1. triclinic Y6As2PTe3 in P-1, neutral phosphorus self-interstitial, 36-atom cell: HISS density of states within about 0.4 eV of the Fermi level 0.264 states/eV per atom
2. Mn5NiS8 in I-4m2, Ti substituting for Mn (6-fold site), 1 in 10: HSE06 density of states within about 0.4 eV of the Fermi level 0.212 states/eV per atom, spin polarisation near the Fermi level 98.64 %, net spin moment of the cell 15 μB, largest spin moment on one atom 4.344 μB
3. Ag2SbTe2Se in Cm, neutral Se vacancy, 36-atom cell: HSE12s (remark: doubtful: the average over energy may be far from the value at the Fermi level itself, and can even change the other way) density of states within about 0.4 eV of the Fermi level 0.454 states/eV per atom
4. orthorhombic Ru5CoAl6 in Cmmm: r2SCAN density of states within about 0.4 eV of the Fermi level 0.703 states/eV per atom
5. tetragonal CaY2Pd in P4/mmm: HISS density of states within about 0.4 eV of the Fermi level 0.706 states/eV per atom
6. hexagonal Ta2MoN3 in P-6m2: HSE06 density of states within about 0.4 eV of the Fermi level 0.279 states/eV per atom
7. cubic perovskite BaRuO3 in Pm-3m: LDA density of states within about 0.4 eV of the Fermi level 0.784 states/eV per atom, spin polarisation near the Fermi level 1.36 %, largest spin moment on one atom 0.549 μB
8. trigonal TaSn3S7Se in P3m1: rVV10 density of states within about 0.4 eV of the Fermi level 0.231 states/eV per atom
9. Fe5MnCoNi5 in Cm: PBEsol density of states within about 0.4 eV of the Fermi level 1.173 states/eV per atom, spin polarisation near the Fermi level -16.10 %, largest spin moment on one atom 2.609 μB, energy of mixing from Fe5Co2Ni5 and Fe5Mn2Ni5 in the C2/m structure 30.90 meV/atom
10. Ti3Nb2Ge3 in P63/mcm: HSEsol density of states within about 0.4 eV of the Fermi level 0.512 states/eV per atom
11. tetragonal Ti2Co3Al3 in P4mm, silicon on the aluminum site (12-fold site), 1 in 12: r2SCAN density of states within about 0.4 eV of the Fermi level 0.574 states/eV per atom
12. FeIr2 in P21/m: r2SCAN density of states within about 0.4 eV of the Fermi level 0.815 states/eV per atom, largest spin moment on one atom 2.965 μB